Simulation summary

| formula | space group | case | method | remark | result |
|---|---|---|---|---|---|
| GaLuO3 | R-3 | - | r2SCAN+D4 | doubtful | harmonic average of the effective mass of holes over crystal directions 2.292 m_0 |
| LaLuSc2O6 | P-3m1 | - | GGA-PBEsol | - | harmonic average of the effective mass of holes over crystal directions 1.974 m_0 |
| orthorhombic BaO3Pb | - | -0.5% axial strain in the [100] direction | LDA | - | harmonic average of the effective mass of holes over crystal directions 1.541 m_0; ΔE vs. the undeformed cell 0.222 meV atom⁻¹; applied uniaxial stress (σ > 0 for tension) -0.821 GPa |
| ordered Sn0.5Ge0.5O2 | Pmn21 | - | GLLB-SC | - | harmonic average of the effective mass of holes over crystal directions 1.711 m_0 |
| YSc2InN4 | I4/mmm | - | mBJ | - | harmonic average of the effective mass of holes over crystal directions 0.612 m_0 |
| Al6GaP7 | Cm | (010) biaxial strain, ε_∥ = -3%, ε_⊥ = 0 | r²SCAN | - | harmonic average of the effective mass of holes over crystal directions 0.379 m_0; ΔE vs. the undeformed cell 26.94 meV atom⁻¹; mean in-plane stress σ_∥ (positive = tensile) -7.405 GPa |
| MgZn3O4 | R3m | -1% uniaxial strain along [1-100] | GGA-PBEsol | doubtful: the differences between the cells may be largely numerical noise or rounding | harmonic average of the effective mass of holes over crystal directions 0.564 m_0 |
| PbSSeSn | Amm2 | ε = -3% along [100], all other strain components zero | LDA | doubtful: the gap is so narrow that the bands may be inverted | harmonic average of the effective mass of holes over crystal directions 0.113 m_0 |
| CuK2Sb | Cmcm | -2% biaxial strain parallel to (001) | GGA-PBEsol | - | harmonic average of the effective mass of holes over crystal directions 1.258 m_0 |
| ordered Mg0.5Cd0.5PbO2 | P4mm | - | LDA | - | harmonic average of the effective mass of holes over crystal directions 1.178 m_0 |
| ordered Cd0.5Zn0.5C2N2S2 | I-4 | +1.2% axial strain in the [001] direction | GGA-PBEsol | - | harmonic average of the effective mass of holes over crystal directions 4.211 m_0; ΔE vs. the undeformed cell -0.063 meV atom⁻¹; applied uniaxial stress (σ > 0 for tension) 0.022 GPa |
| GeN4Si2 | Cc | -2% biaxial strain parallel to (001) | GGA-PBE | doubtful | harmonic average of the effective mass of holes over crystal directions 1.329 m_0 |
| ordered AlSe0.75S0.25 | P3m1 | - | PBE+D3(BJ) | - | harmonic average of the effective mass of holes over crystal directions 0.465 m_0; arithmetic mean of the Voigt and Reuss shear moduli 18.70 GPa; Hill Young's modulus E_H 46.84 GPa; elastic constant C11 96.87 GPa; elastic constant C12 25.85 GPa |
| PbSi5C6 | P31m | - | RPBE | - | harmonic average of the effective mass of holes over crystal directions 0.611 m_0 |
| ordered W0.5Mo0.5S2 | - | 2D sheet, uniaxial ΔL/L_0 = +2% along the in-plane direction orthogonal to a shortest lattice vector | r²SCAN | - | harmonic average of the effective mass of holes over crystal directions 2.131 m_0; ΔE vs. the undeformed cell 4.784 meV atom⁻¹; uniaxial membrane stress (negative in compression) 2.645 N/m |
| ordered Hf0.5Zr0.5O2 | P21/m | - | TPSS | doubtful: the differences between the cells may be largely numerical noise or rounding | harmonic average of the effective mass of holes over crystal directions 1.601 m_0 |
| cubic CaZrO3 | Pm-3m | - | GGA-PBEsol | doubtful | harmonic average of the effective mass of holes over crystal directions 1.256 m_0 |
| BeO4Se | I-4 | - | GGA-PBEsol | doubtful | harmonic average of the effective mass of holes over crystal directions 2.672 m_0 |
| ordered W0.25Mo0.75O3 | Pm | +2.4% axial strain in the [100] direction | GGA-PBEsol | - | harmonic average of the effective mass of holes over crystal directions 1.817 m_0 |
| NbS5Ta | Pmm2 | - | rSCAN | - | harmonic average of the effective mass of holes over crystal directions 1.534 m_0 |
| ordered Mg0.5Zn0.5GeO3 | R3 | - | GGA-PBEsol | - | harmonic average of the effective mass of holes over crystal directions 2.192 m_0; arithmetic mean of the Voigt and Reuss shear moduli 80.64 GPa; Hill Young's modulus E_H 210.1 GPa; elastic constant C11 353.9 GPa; elastic constant C12 147.0 GPa |
| GeO6Si2 | C222 | - | GLLB-SC | doubtful | harmonic average of the effective mass of holes over crystal directions 3.426 m_0 |
| O5SbTa | Pm | - | r²SCAN | - | harmonic average of the effective mass of holes over crystal directions 2.071 m_0 |
| cubic perovskite O3SrTi | - | +2% axial strain in the [001] direction | r²SCAN | doubtful | harmonic average of the effective mass of holes over crystal directions 1.177 m_0 |